{"compound": "binding of C2H3O2⁻ to [Cu(C2H3O2)(H2O)] in water to give [Cu(C2H3O2)2]⁻ and H2O", "system": "ligand, in any protonation state: acetate", "method": "ωB97M-V/C-PCM//B3LYP-D4 with no outer waters", "remark": "the same calculation in ωB97M-V/SMD missed its lab check", "log K for binding at 25 °C": 8.0}
{"compound": "the reaction (EtCp)* + O* → cyclo[C(CH2CH2)CHCHCHCH]* + OH* on Ru(10-11)", "method": "optB88-vdW//rev-vdW-DF2", "remark": "the same calculation in rev-vdW-DF2 missed its lab check", "reaction barrier referenced to the separately adsorbed reactants [eV]": 1.53}
{"compound": "diamond cubic Si", "space_group": "Fd-3m", "system": "Pd on Si's site, neutral", "method": "r2SCAN meta-GGA", "remark": "rough, as its electronic state depends on the k-points; rough, as an atom is too loosely held to be harmonic", "on-site IFC of Pd (softest axis) [eV/Å²]": 9.3, "on-site force constant of Pd along the intermediate principal axis [eV/Å²]": 9.9, "on-site force constant of Pd along the stiffest direction [eV/Å²]": 15.5}
{"compound": "non-crystalline In2O3", "system": "O atom (neighbours In at 2.07 Å (which has 5 O), In at 2.23 Å (5 O), In at 2.23 Å (5 O), In at 2.45 Å (6 O); 2.59 Å from the defect) at interstitial H (charge -1; as H on metal; nearest metals In at 1.8 Å, In at 1.9 Å, In at 2.8 Å, In at 2.9 Å and In at 3.5 Å)", "method": "HSE06 ΔSCF on r2SCAN geometries", "remark": "not checked against measurements; a learned potential made the glass; usually not the lowest form at this charge; without the cell's charged background, about 0.2 eV higher per unit of positive charge", "XPS chemical shift ΔEb of the O 1s level relative to its mean in the defect-free film [eV]": -0.40}
{"compound": "gas-phase reaction Mo((CH3)3CN)2(N(CH3)2)2 → Mo((CH3)3CN)2(CH3NCH2) + HN(CH3)2", "method": "transition-state theory on ωB97M(2)//PBE0-D3(BJ) with Lindemann falloff", "remark": "the same calculation in ωB97M-V missed its lab check on main-group rates; the saddle lies below the separated products", "base-10 logarithm of the reaction rate constant in s⁻¹ at 300 °C in N2 at 100 Pa": -3.0}
{"compound": "gas-phase reaction Al(MeCp)I2 → AlHI2 + cyclo[C(CH2)CHCHCHCH]", "method": "ωB97M-V//PBE0-D3(BJ)", "remark": "not checked against measurements", "reaction enthalpy ΔrH at T = 298 K [kJ/mol]": 213.5}
{"compound": "hexagonal WC", "space_group": "P-6m2", "method": "r2SCAN + Boltzmann transport", "remark": "this method missed its lab check", "phonon-limited electrical resistivity along a at 295 K [μΩ cm]": 12.7, "c-axis phonon-limited resistivity at 295 K [μΩ cm]": 12.5, "orientationally averaged phonon-limited resistivity at 295 K [μΩ cm]": 12.6}
{"compound": "a stack of orthorhombic Hf0.5Zr0.5O2 between TiN(111) electrodes", "system": "interface 2", "method": "DFT (PBEsol)", "remark": "one small model of the interface; the same calculation in HSE06 failed its lab check on electron barriers", "hole barrier height from the Fermi level to the oxide VBM [eV]": 3.45}
{"compound": "SiO2/Si0.75Ge0.25(001) interface with the Si0.75Ge0.25 strained to Si", "system": "Si dangling bond (backed by two Si and one Ge, a centre of the Pb family) near the interface, 0.9 Å into the Si0.75Ge0.25 from interface 1, total charge 0, reaction: Si-H + H2O → Si-OH + H2", "method": "r2SCAN + transition-state theory with a kT/h prefactor", "remark": "one path at one site in one model; an end point may not be fully relaxed; not checked against measurements", "log10 k_−1 (k_−1 in s⁻¹, reverse step, ZPE-corrected) at 125 °C": -9.7, "log10 k_−1 (k_−1 in s⁻¹, reverse step, ZPE-corrected) at 400 °C": -0.2}
{"compound": "CaAg", "space_group": "Cmcm", "system": "(100) top surface, current along [001], single crystal with fully diffuse surfaces", "method": "r2SCAN + a Boltzmann size-effect model", "remark": "not checked against measurements; its bulk resistivity comes from a calculation that missed its lab check", "ρ(295 K) of a square wire, w = h = 5 nm [μΩ cm]": 21.1, "ρ(295 K) of a square wire, w = h = 10 nm [μΩ cm]": 14.6, "ρ(295 K) of a square wire, w = h = 20 nm [μΩ cm]": 11.1}
{"compound": "Si2N2O", "space_group": "Cmc21", "system": "Co on Si's site, in its lowest form at each charge", "method": "r2SCAN meta-GGA", "remark": "not checked against measurements", "(1-/0) acceptor level above the valence band [eV]": 1.24, "pressure coefficient of the (0/-1) transition level relative to the valence band maximum [meV/GPa]": 22, "pressure coefficient of the depth of the (0/-1) charge transition level below the conduction band edge [meV/GPa]": 45}
{"compound": "ThCr2Si2-type YIr2Si2", "system": "r2SCAN structure", "method": "LAK", "areal ballistic conductance for transport normal to the (001) plane [×10¹⁵ S/m²]": 0.533, "areal ballistic conductance for transport normal to the (100) plane [×10¹⁵ S/m²]": 0.382, "areal ballistic conductance for transport normal to the (110) plane [×10¹⁵ S/m²]": 0.364, "areal ballistic conductance for transport normal to the (101) plane [×10¹⁵ S/m²]": 0.410, "areal ballistic conductance for transport normal to the (111) plane [×10¹⁵ S/m²]": 0.390}
{"compound": "GaSb", "space_group": "F-43m", "system": "Be on Ga's site at the antiphase boundary on (110), charge -1, relative to its site in the bulk", "method": "HSE06 on r2SCAN geometries (VASP)", "remark": "not checked against measurements", "E_site at d = 1.0 Å from the fault center (neighbors: 1 Ga, 3 Sb) [eV]": 0.199, "E_seg (3.3 Å from the fault midplane, coordinated by 4 Sb) [eV]": -0.014}
{"compound": "arsenic substituted for silicon at the (114)[1-10] symmetrical tilt grain boundary in C11b-structured MoSi2", "system": "substituting for Si 3.5 Å from the boundary plane, one solute atom per 0.81 nm²", "method": "r2SCAN meta-GGA", "remark": "not checked against measurements", "segregation energy from substitutional solution in the MoSi2 bulk (negative when the solute is bound) [eV]": -0.16}
{"compound": "breaking of the In-N bond in a cluster model of InN, In(OH)F(H2O)-NHIn(OH)2(H2O), by HF with H3O⁺ participation in the aqueous phase", "system": "3 further explicit waters, etchant at 1 mol/L, its parts already together, a path on which the metal first binds the new group", "method": "B3LYP-D4/C-PCM", "remark": "this method missed its lab check; the metal has fewer neighbors than in many solids, so may react far more easily than its film; the metal may hold too few waters; ωB97M-V's barriers on metals are below measured ones; forms with a further bridge, which can be much lower, were left out", "Gibbs energy change at 25 °C on going from the structure at the foot of the ωB97M-V barrier to the one at its top [kJ/mol]": 78.1}
{"compound": "solid Ru(acac)3", "system": "molecular crystal, space group P21/c, 4 formula units per primitive cell, an ordered model of a disordered crystal", "method": "r2SCAN+rVV10//rev-vdW-DF2", "remark": "the same calculation in rev-vdW-DF2 missed its lab check on differences between like compounds; melting and decomposition are ignored; the crystal's vibrations may need more k-points", "decimal logarithm of the saturated vapour pressure in Pa at 25 °C": -7.0, "decimal logarithm of the saturated vapour pressure in Pa at 100 °C": -1.8, "decimal logarithm of the saturated vapour pressure in Pa at 150 °C": 0.6, "decimal logarithm of the saturated vapour pressure in Pa at 200 °C": 2.5, "solid–vapour equilibrium temperature at 1 Torr [K]": 461}
{"compound": "WO((CH3)3CN)* decomposition to WO* and (CH3)3CN* over W(110)", "method": "optB88-vdW//rev-vdW-DF2", "remark": "this method puts whole depositions too far uphill", "reaction energy with each species adsorbed separately [eV]": 0.08}
{"compound": "RuH(PF3)2(ads) on RuAl(100) with Al termination", "method": "rev-vdW-DF2", "intra-adsorbate Ru–H bond length [angstrom]": 1.75}
{"compound": "a-Al2O3 with a surface OH coverage of 7.2 per nm²", "system": "reaction O-[C4H12NSi]* + MoF6 → O-MoF5* + [C4H12NSi]F at a full inhibitor layer of bis(dimethylamino)dimethylsilane (bound by SiMe2(NMe2)2 + H* → SiC4H12N* + C2H7N; 1.8 per nm²), less one molecule per cell,, 1.11 nm² cell, gas at 10 Pa", "method": "transition-state theory on optB88-vdW//r2SCAN+rVV10", "remark": "not checked against measurements; from a constrained structure, not a true saddle; one patch of a glass that a learned potential made; the slab has a lower form; with estimated vibrations", "lg(k/s⁻¹) for the reaction starting from the adsorbed state, 400 °C": 5.4}
{"compound": "cleavage of a bond to H in BH2N(C(CH3)(NCH3))(CH3)* forming BHN(C(CH3)(NCH3))(CH3)* and H* on nickel (111)", "method": "harmonic transition-state theory on rev-vdW-DF2", "remark": "this method missed its lab check on barriers", "200 °C forward rate constant, log10(k/s⁻¹)": 12.2, "300 °C forward rate constant, log10(k/s⁻¹)": 12.5, "400 °C forward rate constant, log10(k/s⁻¹)": 12.7, "log10 of the reverse rate coefficient in s⁻¹ per surface site at 300 °C, for unit coverages of the reacting species": 10.2, "log10 of the reactive sticking probability at 300 °C": 0.0}
{"compound": "Os", "space_group": "P63/mmc", "method": "rev-vdW-DF2", "cohesive energy (E_coh) [eV/atom]": 8.71, "observed": "cohesive energy = 8.12 eV per atom (heat of sublimation at 298 K)"}
{"compound": "baddeleyite-type HfO2", "system": "H–H defect pair (H_i–H_i), charge -1, spin 1/2, about Ci symmetry, nucleus: Hf with 7 O at 2.04 to 2.25 Å, 4.39 Å from the atom with the most spin, mean of 2 alike", "method": "r2SCAN on HSE06 geometries", "remark": "this charge is never the stable one", "spin-up minus spin-down electron count in the atom's Voronoi cell [electrons]": 0.009}
{"compound": "3C polytype of SiC (F-43m) with boron substituting for 3.7% of the carbon at a dopant density of 1.8×10²¹ cm⁻³", "system": "periodic array of neutral dopants, at the undoped r2SCAN lattice, no spin-orbit coupling", "method": "r2SCAN meta-GGA", "remark": "not checked against measurements; its carriers are neither clearly free nor bound; the valence band edge is ill-defined", "calculated mean height above the valence band edge of the minority-spin impurity band in the forbidden gap [eV]": 0.21, "calculated offset from the valence band maximum to the lower edge of the minority-spin in-gap dopant band [eV]": -0.20, "calculated minority-spin in-gap impurity band maximum above the valence band edge [eV]": 0.50, "minority-spin in-gap impurity band filling [%]": 61, "percentage boron character of the dopant-induced in-gap band in the minority spin channel [%]": 20, "degree of localisation of the minority-spin in-gap impurity band on the atoms neighbouring B [%]": 20}
{"compound": "gas-phase reaction MgCp(OiPr) → MgCp + OiPr", "method": "PBE0-D3(BJ)", "Mg-O bond length to the leaving ligand in the reactant [angstrom]": 1.770, "total Wiberg-Mayer bond index to the leaving ligand": 0.34, "relaxed force constant of the cleaved bond, before cleavage [N/m]": 291, "Bader charge of the leaving ligand in the reactant [e]": -0.89, "vertical bond dissociation energy, electronic energy only [kJ/mol]": 391}
{"compound": "(2×1) phase of H-covered Si(001)", "system": "reaction Ge (second layer) + Si (top layer) → Ge (top layer) + Si (second layer) (direct exchange between the top two layers; the two bonded atoms swap places directly, with no adatom or vacancy to help), 2.36 nm² cell", "method": "RPBE//r2SCAN+rVV10", "remark": "not checked against measurements; a bare dimer is flat rather than buckled in some state; a higher saddle may lie on the way", "activation energy [eV]": 3.43, "barrier for the reverse reaction [eV]": 3.34}
{"compound": "reaction Ti(CH3)Cl3(g) + 4 SiH2I2(g) → TiSi2(s) + 3/2 SiCl2(g) + 1/2 SiI2(g) + CH4(g) + 7 HI(g)", "method": "ωB97M(2) with measured sublimation enthalpies and rev-vdW-DF2's formation energy of the solid", "remark": "the same calculation in ωB97M-V missed its lab check", "reaction enthalpy at 298 K [eV]": 5.58}
{"compound": "O site occupied by F in a stack of amorphous HfO2 between two TiN(001) contacts with an extra 5.2 O per nm²", "system": "1.9 Å from the electrode's outer plane at interface 1, at a site bonded to 1 Hf + 1 Ti, 8.6×10¹³ per cm²", "method": "r2SCAN meta-GGA", "remark": "one site in one model", "Bader electron transfer from the defect to the electrode": 0.28, "shortest bond length of the F atom, to Ti [angstrom]": 1.92, "Q_Bader(F) [e]": -0.75}
{"compound": "monoclinic ZrO2", "system": "Mg–vacancy defect pair (Mg_Zr–V_O), in its lowest form at each charge", "method": "HSE06 hybrid DFT", "remark": "not checked against measurements", "lowest eigenvalue of the elastic dipole tensor in charge state 0 (positive for lattice expansion) [eV]": -7.5, "median of the three elastic dipole tensor eigenvalues for the defect with charge 0 (positive when the crystal tends to expand) [eV]": -2.5, "maximum eigenvalue of the elastic dipole tensor Pij for q = 0 (positive = expansive) [eV]": 0.7}
{"compound": "the gas-phase reaction In(OtBu)3 → In(OH)(OtBu)2 + Me2C=CH2", "method": "PBE0-D3(BJ)", "remark": "not checked against measurements", "Δ‡H at 298 K (one step) [kJ/mol]": 237.7, "ΔS^‡ for one step at 298 K, 1 bar [J/(mol K)]": 28}
{"compound": "polar orthorhombic Hf0.5Zr0.5O2 (space group 29) with cation-site Sc at 6.25% and compensating O vacancies on 1.56% of the O sublattice", "system": "stress-free, one quasi-random Hf15Zr15Sc2O63 cell", "method": "HSE06 on r2SCAN+rVV10 geometries", "remark": "not checked against measurements", "calculated bandgap energy (counting any defect levels) [eV]": 5.02}
{"compound": "β-Si3N4(0001) terminated with 6.0 NH2 and 6.0 NH groups per nm²", "system": "reaction N-H* + SiH2Cl2 → N-SiH2Cl* + HCl (first ligand exchange), 1.50 nm² cell", "method": "transition-state theory on rev-vdW-DF2//r2SCAN+rVV10", "remark": "r2SCAN+rVV10 missed its lab check on barriers; the products lie above the transition state; the saddle may be that of another motion", "base-10 logarithm of the rate constant (s⁻¹) at 300 °C, with the adsorbed state as the initial state": 10.0, "base-10 logarithm of the rate constant (s⁻¹) at 400 °C, with the adsorbed state as the initial state": 10.4}
{"compound": "SiO2(101) (α-cristobalite, single SiOH: 4.9 nm⁻²)", "system": "surface O atom (bonded to Si, and to La of the adsorbate; accepting an H bond from O; 0.3 Å below the adsorbate-free surface's top heavy atom; one of 2 alike) beside the adsorbed product of the step La-O-H* + Hf(NMe2)4 → La-O-Hf(NMe2)3* + HNMe2 (earlier: LaCp3 binds at O-H and loses Cp as CpH, then H2O replaces the grafted group's Cp with OH, releasing CpH (twice)), coverage 0.61 per nm²", "method": "r2SCAN+rVV10", "remark": "the product may have lower forms", "internuclear distance of the oxygen-silicon bond [angstrom]": 1.59, "length of the O-La bond to the adsorbed species [angstrom]": 2.40, "r(H···A) as hydrogen-bond acceptor from O–H [angstrom]": 1.72}